First-principles data

r²SCAN predicts that trigonal MgAl2Ge2 (magnesium aluminum germanide) in P-3m1 has a volume of 19.6 Å³/atom. Experimentally, Na2B4O7 (P-1) has a density of 2.27 g/cm³ (298 K, crystalline). r2SCAN+rVV10 gives α-Na2B4O7 in P-1 a density of 2.35 g/cm³, an energy above competing phases of 14 meV/atom and a cohesive energy of 6.20 eV/atom.